With r²SCAN, we obtain for glide on (10-11) with slip vector 1/3[-12-10] in ruthenium (Ru) (space group P63/mmc, hexagonal) (remark: not checked against measurements) a unstable stacking fault energy (relaxed only along the normal) of 1709 mJ/m², a fraction of the slip at the energy's maximum (relaxed only along the normal) of 0.5 and a greatest restoring stress (relaxed only along the normal) of 23.65 GPa.
Calculations on glide on (111) with slip vector 1/2[1-10] in aluminum antimonide (AlSb) (space group F-43m, cubic) (in the shuffle set, with 2×10²⁰ free electrons per cm³) with r²SCAN (remark: not checked against measurements) yield a unstable stacking fault energy (also relaxed sideways) of 869 mJ/m² and a fraction of the slip at the energy's maximum (also relaxed sideways) of 0.5.
With HSE06 on r2SCAN geometries, we obtain for slip by 1/6[11-2] on (111) in CdTe (space group F-43m) (in the glide set, with 2×10²⁰ free holes per cm³) (remark: not checked against measurements) a unstable stacking fault energy (relaxed only along the normal) of 458 mJ/m² and a fault energy after the whole slip (relaxed only along the normal) of 8.8 mJ/m².
With RPBE on r2SCAN geometries, we obtain for glide on (10-11) with slip vector 1/3[-12-10] in osmium (Os) (space group P63/mmc, hexagonal) (remark: not checked against measurements) a unstable stacking fault energy (relaxed only along the normal) of 2026 mJ/m².
Calculations on slip by 1/3[11-20] on (0001) in MoP (space group P-6m2) with LDA on r2SCAN geometries (remark: not checked against measurements) yield a unstable stacking fault energy (relaxed only along the normal) of 2699 mJ/m².
With RPBE on r2SCAN geometries, we obtain for glide on (111) with slip vector 1/2[1-10] in titanium aluminide (TiAl) (space group P4/mmm, tetragonal) (under 3% compressive strain along the plane's normal, counting the work against that constant stress) (remark: not checked against measurements) a unstable stacking fault energy (also relaxed sideways) of 523 mJ/m².
With LDA on r2SCAN geometries, we obtain for glide on (111) with slip vector 1/2[1-10] in Cu3Au (space group Pm-3m, cubic) (between atomic planes 2.19 Å apart, under 2% compressive biaxial strain in the plane) (remark: not checked against measurements) a unstable stacking fault energy (also relaxed sideways) of 293 mJ/m².
With HSE06 on r2SCAN geometries, we obtain for glide on (111) with slip vector 1/6[11-2] in indium phosphide (InP) (space group F-43m, cubic) (in the glide set, under 2% tensile biaxial strain in the plane) (remark: not checked against measurements) a unstable stacking fault energy (relaxed only along the normal) of 1022 mJ/m² and a fault energy after the whole slip (relaxed only along the normal) of 21.9 mJ/m².
Calculations on slip by 1/3[1-100] on (0001) in BeO (space group P63mc) (in the glide set, under 3% tensile strain along the plane's normal, counting the work against that constant stress) with LDA on r2SCAN geometries (remark: not checked against measurements) yield a unstable stacking fault energy (relaxed only along the normal) of 1714 mJ/m² and a fault energy after the whole slip (relaxed only along the normal) of 55.4 mJ/m².
Calculations on glide on (111) with slip vector 1/2[1-10] in zinc selenide (ZnSe) (space group F-43m, cubic) (in the shuffle set, with 2×10²⁰ free electrons per cm³) with PBEsol on r2SCAN geometries (remark: not checked against measurements) yield a unstable stacking fault energy (relaxed only along the normal) of 790 mJ/m².
Calculations on glide on (0001) with slip vector 1/3[2-1-10] in silicon carbide (SiC) (space group P63mc, hexagonal) (4H polytype, in the shuffle set, under 2% compressive biaxial strain in the plane) with LDA on r2SCAN geometries (remark: not checked against measurements) yield a unstable stacking fault energy (relaxed only along the normal) of 3929 mJ/m².
Calculations on glide on (111) with slip vector 1/6[11-2] in gallium arsenide (GaAs) (space group F-43m, cubic) (in the glide set, under 3% compressive strain along the plane's normal, counting the work against that constant stress) with HSE06 on r2SCAN geometries (remark: not checked against measurements) yield a unstable stacking fault energy (relaxed only along the normal) of 1469 mJ/m² and a fault energy after the whole slip (relaxed only along the normal) of 57.3 mJ/m².
Calculations on slip on (11-20) with slip vector [0001] in hafnium diboride (HfB2) (space group P6/mmm, hexagonal) (between atomic planes 1.57 Å apart) with LDA on r2SCAN geometries (remark: not checked against measurements) yield a unstable stacking fault energy (also relaxed sideways) of 3840 mJ/m².
Calculations on glide on (110) with slip vector 1/2[1-11] in niobium (Nb) (space group Im-3m, cubic) (under 2% tensile biaxial strain in the plane) with PBEsol on r2SCAN geometries (remark: not checked against measurements) yield a unstable stacking fault energy (relaxed only along the normal) of 764 mJ/m².
Calculations on glide on (111) with slip vector 1/2[1-10] in boron arsenide (BAs) (space group F-43m, cubic) (in the shuffle set, with 10×10²⁰ free electrons per cm³) with LDA on r2SCAN geometries (remark: not checked against measurements) yield a unstable stacking fault energy (relaxed only along the normal) of 2610 mJ/m².
With HSE06 on r2SCAN geometries, we obtain for glide on (111) with slip vector 1/2[1-10] in gallium antimonide (GaSb) (space group F-43m, cubic) (in the shuffle set, with 10×10²⁰ free holes per cm³) (remark: not checked against measurements; the cell has little or no gap) a unstable stacking fault energy (relaxed only along the normal) of 1037 mJ/m².
Calculations on glide on (111) with slip vector 1/2[1-10] in germanium (Ge) (space group Fd-3m, cubic) (in the shuffle set, with 10×10²⁰ free electrons per cm³) with r²SCAN (remark: not checked against measurements) yield a unstable stacking fault energy (relaxed only along the normal) of 1171 mJ/m², a fraction of the slip at the energy's maximum (relaxed only along the normal) of 0.5 and a greatest restoring stress (relaxed only along the normal) of 9.39 GPa.
With LDA on r2SCAN geometries, we obtain for slip by 1/2[1-10] on (111) in GaP (space group F-43m) (in the shuffle set, with 2×10²⁰ free holes per cm³) (remark: not checked against measurements) a unstable stacking fault energy (relaxed only along the normal) of 1430 mJ/m².
Calculations on slip by 1/2[11-1] on (112) in CuZn (space group Pm-3m) with LDA on r2SCAN geometries (remark: not checked against measurements) yield a unstable stacking fault energy (relaxed only along the normal) of 477 mJ/m² and a fault energy after the whole slip (relaxed only along the normal) of 138 mJ/m².
Calculations on glide on (10-10) with slip vector 1/3[-12-10] in zirconium (Zr) (space group P63/mmc, hexagonal) (under 2% tensile biaxial strain in the plane) with RPBE on r2SCAN geometries (remark: not checked against measurements) yield a unstable stacking fault energy (relaxed only along the normal) of 311 mJ/m².
Calculations on slip on (112) with slip vector [1-10] in titanium trialuminide (TiAl3) (space group I4/mmm, tetragonal) (between atomic planes 2.29 Å apart) with LDA on r2SCAN geometries (remark: not checked against measurements) yield a unstable stacking fault energy (also relaxed sideways) of 740 mJ/m².
Calculations on glide on (11-22) with slip vector 1/3[-1-123] in zinc oxide (ZnO) (space group P63mc, hexagonal) (between atomic planes 1.04 Å apart) with r²SCAN (remark: not checked against measurements) yield a unstable stacking fault energy (relaxed only along the normal) of 1680 mJ/m², a fraction of the slip at the energy's maximum (relaxed only along the normal) of 0.75 and a greatest restoring stress (relaxed only along the normal) of 19.28 GPa.
With RPBE on r2SCAN geometries, we obtain for glide on (111) with slip vector 1/6[11-2] in gold (Au) (space group Fm-3m, cubic) (beside an intrinsic fault, as in twinning) (remark: not checked against measurements) a unstable stacking fault energy (relaxed only along the normal, relative to the perfect crystal) of 77.8 mJ/m² and a fault energy after the whole slip (relaxed only along the normal, relative to the perfect crystal) of 25.4 mJ/m².
Calculations on slip by 1/2[1-10] on (111) in NiSi2 (space group Fm-3m) (between atomic planes 1.52 Å apart, under 2% compressive biaxial strain in the plane) with r²SCAN (remark: not checked against measurements; the true top may lie between two points) yield a unstable stacking fault energy (also relaxed sideways) of 690 mJ/m² and a fraction of the slip at the energy's maximum (also relaxed sideways) of 0.24.